Computed values

1. gaseous Ni(CO)4, name: tetracarbonylnickel: B2GP-PLYP-D3(BJ)//ωB97X-D3(BJ) (remark: this method's mean absolute error is over its lab check's limit; spin-contaminated; the ion is at best metastable) adiabatic electron affinity E_ea -0.46 eV
2. gaseous MnCp(CO)2(N2), name: dicarbonyl(cyclopentadienyl)(dinitrogen)manganese: B2GP-PLYP-D3(BJ)//ωB97X-D3(BJ) (remark: not checked against measurements; the double hybrid and the other functionals disagree; spin-contaminated) adiabatic electron affinity EA_ad (anion fragments into a weakly bound complex) -0.83 eV
3. gaseous Cu(acac)(py), name: (acetylacetonato)(pyridine)copper: B2GP-PLYP-D3(BJ)//ωB97X-D3(BJ) (remark: not checked against measurements) adiabatic electron affinity E_ea 0.29 eV, E(neutral) − E(anion) at the anion's equilibrium geometry 0.43 eV
4. gaseous TaOCl, name: chlorooxotantalum: r²SCAN-D4//ωB97X-D3(BJ) (remark: not checked against measurements; a ground state's spin is unsure; lacks the spin-orbit correction; lacks much of the ion's spin-orbit lowering) adiabatic electron affinity E_ea 1.65 eV
5. gaseous W(CO)5(NCMe), name: (acetonitrile)pentacarbonyltungsten: PBE0-D3(BJ)//ωB97X-D3(BJ) (remark: not checked against measurements; the ion may have a lower form) adiabatic electron affinity EA_ad (anion fragments into a weakly bound complex) 1.08 eV
6. gaseous B(OH2), name: aquaboron: r²SCAN-D4//ωB97X-D3(BJ) (remark: not checked against measurements; the neutral has a lower form; this method's vertical and adiabatic electronic energies are in an impossible order, so at least one is poor) adiabatic electron affinity EA_ad (anion fragments into a weakly bound complex) 5.62 eV